Compound & Symmetry & Case & Method & Remark & Result \\
\hline
ZrSiP$_{2}$ & P1 & - & hybrid DFT (HSE06) & - & density of states within about 0.4 eV of the Fermi energy 0.051 states/eV per atom \\
AgSbS$_{2}$(100) surface & P4mm & 5.5 Å film & hybrid DFT (HSE06) & - & E$_{vac}$ − E$_{CBM}$ 3.94 eV \\
Zr5Ni2 & C2/c & (100) surface, 7.6 Å film & WC & - & density of states within about 0.2 eV of the Fermi energy 1.032 states/eV per atom \\
YScAl$_{2}$N$_{4}$ & R3m & Sr substitutional on Y, 1 in 4 & DFT-PBEsol & - & calculated max. energy gap near E$_{F}$ 0.287 eV; calculated energy gap between occupied and unoccupied states 0.000 eV \\
LaZnAl(100) surface & Imm2 & 4.6 Å film & hybrid DFT (HSE06) & doubtful: it includes the strain energy of another functional's geometry & E$_{surf}$ 1.16 J/m^2 \\
Ta$_{3}$Ag & Pm$\bar{3}$n & - & PET-OMAD-S (machine-learned potential) & - & ΔE$_{f}$ 0.23 eV/atom \\
Cs$_{2}$TcBr$_{6}$ & - & film with its surfaces parallel to the (110) planes, about 11 Å thick (on the ordered crystal's own axes), with I for the outermost Br & DFT-PBEsol & - & density of states within about 0.2 eV of the Fermi energy 1.475 states/eV per atom \\
Y$_{6}$AuSe$_{5}$ & C2/m & P substitutional on Se (site 3 of 3), 20% P & HISS+SOC & - & density of states within about 0.4 eV of the Fermi energy 0.323 states/eV per atom \\
Cd$_{5}$Hg$_{3}$Se$_{6}$Te$_{2}$ & P1 & neutral Cd vacancy (site 4 of 5), 32-atom cell, from the pure elements & DFT-PBEsol & - & energy of formation 2.67 eV \\
SnHg$_{3}$Se$_{4}$(100) surface & I$\bar{4}$2m & 6.3 Å film & hybrid DFT (HSE06) & - & ionization potential (IP) 6.12 eV \\
H2CuSe2O6 & P21/c & Ag substituting for Cu, 1 in 4 & MS-B86bl & not the ground state; doubtful: the cells may be in different spin or electronic states, so their differences needn't come from the stated change & net spin magnetization integrated over the cell 2 Bohr magnetons \\
TiSnS$_{3}$Se & Pm & 2D sheet, 2 layers & HISS & doubtful: the step to a band edge, which was taken from another method's bands, may not hold here & calculated E$_{g}$^dir 1.506 eV \\
Zr$_{3}$TiNb$_{2}$Sn$_{2}$Pb & Amm2 & - & DFT (LDA) & - & density of states within about 0.4 eV of the Fermi energy 0.955 states/eV per atom \\
Nb$_{3}$V$_{3}$C$_{4}$ & Amm2 & - & DFT-PBEsol & - & K$_{0}$ 277 GPa \\
RhTeS$_{2}$(11$\bar{2}$0) surface & R$\bar{3}$m & 5.3 Å film & DFT-PBEsol & - & density of states within about 0.2 eV of the Fermi energy 0.640 states/eV per atom \\
ScZrGa4 & Imm2 & (010) surface, 13.1 Å film & DFT (r2SCAN) & - & E$_{surf}$ 1.63 J/m^2 \\
Pd3Au2AgSn6 & C2/m & (100) surface, 6.6 Å film & hybrid DFT (HSE06) & doubtful: it includes the strain energy of another functional's geometry & E$_{surf}$ 0.90 J/m^2 \\
9R-BaRuO3 & R-3m & Bi substituting for Ru (site 1 of 2), 1 in 6 & optPBE-vdW & - & density of states within about 0.4 eV of the Fermi energy 0.577 states/eV per atom \\
InCu$_{3}$O$_{2}$ & Cmce & - & SevenNet-l3i5 (machine-learned potential) & - & G$_{Hill}$ 6.92 GPa; E$_{Hill}$ 19.85 GPa; Poisson's ratio ν$_{H}$ in the Hill approximation 0.435; polycrystalline longitudinal elastic wave velocity v$_{l}$ 3.166 km/s; shear sound speed (polycrystalline) 1.075 km/s; elastic-constant Debye temperature T$_{D}$ 145.7 K \\
SrHf$_{14}$Si$_{9}$ & P1 & far pair & DFT-PBEsol & doubtful: the reference from which the result counts may be unsound & energy of the pair relative to the two isolated defects 1.058 eV \\
SiGe3O8 & Cc & - & DFT (r2SCAN) & - & calculated bandgap energy 4.30 eV \\
Mg$_{4}$Ag$_{2}$Cu & R$\bar{3}$m & Al substitutional on Mg (11-fold site), 1 in 16 & r2SCAN+rVV10 & - & ΔE$_{sub}$ -0.04 eV \\
Zr$_{2}$WGe$_{2}$ & P4/mbm & - & DFT-PBEsol & - & K$_{0}$ 174 GPa \\
FeSi-type PtAl & - & Si substitutional on Pt, 12.5% Si & DFT-PBEsol & - & density of states within about 0.4 eV of the Fermi energy 0.271 states/eV per atom \\